Crystal & Space group & Functional & Result & experimental value \\
\hline
rock-salt TaC & Fm-3m & r²SCAN, Reuss's bound at 300 K & bulk modulus in the Reuss approximation at T = 300 K from the r2SCAN meta-GGA 329.0 GPa & bulk modulus 283 GPa (rock salt, single crystal, from measured single-crystal elastic constants) \\
AgMg2GaS4 & Pmn21 & G0W0 from r²SCAN (with r²SCAN's spin-orbit coupling added) & calculated lowest direct energy gap at the G0W0 level including spin–orbit interaction 3.90 eV; calculated Eg,dir − Eg (G0W0+SOC) 0.00 eV & - \\
orthorhombic Rb₂EuF₅ & Pnma, no. 62 & r2SCAN & heat of formation -3.50 eV per atom & - \\
tetragonal LaMg₂Si₂ & P4/mmm, no. 123 & r2SCAN & heat of formation -0.53 eV per atom & - \\